DFT results

* rhombohedral SrLa2P(11-20) slab in R3m, No. 160, 4.1 Å film: r²SCAN work function 2.42 eV
* Sn3Si13 in Cm, neutral Sn-on-Si antisite (site 3 of 13), 48-atom cell, Sn-rich: PET-MAD-S 1.6 (machine-learned potential) defect formation energy 0.28 eV
* Ag2Cu in Fmmm: HSE density of states within about 0.2 eV of the Fermi level 0.240 states/eV per atom
* rhombohedral ordered HfAs0.5P0.5 in R3m, No. 160: r²SCAN lattice constant a 3.677 Å, lattice constant c 19.22 Å, density 10.25 g/cm³, mean distance to the nearest neighbour 2.608 Å, shortest distance between two atoms 2.555 Å
* cubic ThOs2 in Fd-3m, No. 227, neutral osmium monovacancy, 24-atom cell: mBEEF density of states within about 0.4 eV of the Fermi level 0.959 states/eV per atom
* MnCo4Ni4, slab model of the (100) surface, about 11 Å thick (on the ordered crystal's own axes), with Pt for the outermost Ni: r²SCAN work function 4.93 eV
* triclinic W2SnTe2S2Se2 in P1, No. 1: EV93 computed band gap 0.00 eV
* SrMgZn2Ge2 in P-3m1, (11-20) surface, 6.4 Å film: LDA work function 3.91 eV
* tetragonal Ca2CoPt3Si4 in P-4m2, No. 115: GGA-PBEsol density of states within about 0.4 eV of the Fermi level 0.464 states/eV per atom, spin polarisation near the Fermi level 5.19 %, largest spin moment on one atom 0.452 μB
* Heusler NbRu2Al, bismuth substituting for niobium, 12.5% Bi: r²SCAN density of states within about 0.4 eV of the Fermi level 0.066 states/eV per atom
* orthorhombic ordered Cd0.2Zn0.8S0.4Se0.6 in Imm2, No. 44: r2SCAN+D3(BJ)-ATM (remark: doubtful: it includes the strain energy of another functional's geometry) energy of formation -0.87 eV/atom
* cubic MgTiCu4 in F-43m, No. 216: TM density of states within about 0.4 eV of the Fermi level 0.666 states/eV per atom